InGaZnO4 (amorphous, low density, 4.75 g/cm³), O atom (neighbours Ga at 1.81 Å (which has 3 O), Zn at 1.94 Å (4 O), In at 2.13 Å (5 O); 3.21 Å from the defect) at an O vacancy holding two H (charge +1; as H2; the missing O was bonded to 2 In, 1 Ga and 1 Zn; nearest metals Zn at 2.2 Å, Ga at 2.3 Å, In at 2.6 Å, In at 2.6 Å and Ga at 3.2 Å) by DFT-r2SCAN (remark: not checked against measurements; a learned potential made the glass; this form is never the stable one in HSE06) => isotropic ¹⁷O hyperfine coupling -28.8 MHz, principal ¹⁷O hyperfine value (smallest in size) -20.1 MHz, principal ¹⁷O hyperfine value (middle in size) -20.3 MHz, principal ¹⁷O hyperfine value (largest in size) -46.2 MHz